DFT results

- tetragonal NbTa2 (I4/mmm): PBEsol (remark: without LO-TO splitting) highest optical phonon frequency at Γ 182 cm^-1
- tetragonal GaPtZr4 (P4/mcc): PBEsol (remark: without LO-TO splitting) highest optical phonon frequency at Γ 233 cm^-1
- SrRhZn (P4/nmm): PET-OMAD-S (machine-learned potential) (remark: without LO-TO splitting) highest optical phonon frequency at Γ 226 cm^-1
- CaNi2SiAs (I4mm): PET-OMat-S (machine-learned potential) (remark: without LO-TO splitting) highest optical phonon frequency at Γ 339 cm^-1